With DFT-r2SCAN, we obtain for the Cu(111)/Si-terminated 3C-SiC(111) coincidence interface containing Cl (one impurity atom per 0.72 nm², near-coincidence match of 13:9 surface cells, in-plane rotation 13.9°, misfit accommodated by straining SiC -1.4% and -1.4%) (remark: not checked against measurements; an idealized interface, with no sites tried inside the SiC; the conductor would break within itself first) a free-surface segregation energy from a substitutional site in bulk Cu (negative if bound) (solute on the Cu fracture surface) of -3.81 eV.
With DFT-r2SCAN, we obtain for magnesium at the asymmetric Σ9 (111)/(-1-15)[1-10] tilt boundary in face-centered cubic copper (1.00 nm² per solute atom) (remark: not checked against measurements) a free-surface segregation energy from a substitutional site in bulk Cu (negative if bound) (solute left where the cleavage finds it) of -0.60 eV.
With DFT-r2SCAN, we obtain for Si at the coincidence interface of Cu(111) with Ta-terminated WC-type TaN(0001) (one solute atom per 0.66 nm², matched at 4:3 surface cells, rotated by 30°, TaN strained by -0.6% and -0.6%) (remark: not checked against measurements; an idealized interface, with no sites tried inside the TaN; the host has moments that may be an artifact; the conductor would break within itself first) a free-surface segregation energy from a substitutional site in bulk Cu (negative if bound) (solute on the TaN fracture surface) of -0.41 eV.
With DFT-r2SCAN, we obtain for P at the coincidence interface of Cu(111) with Ta-terminated trigonal Ta2N(0001) (one solute atom per 0.72 nm², matched at 13:9 surface cells, rotated by 13.9°, Ta2N strained by -1.2% and -1.2%) (remark: not checked against measurements; an idealized interface, with no sites tried inside the Ta2N; the conductor would break within itself first) a free-surface segregation energy from a substitutional site in bulk Cu (negative if bound) (solute on the Ta2N fracture surface) of -2.37 eV.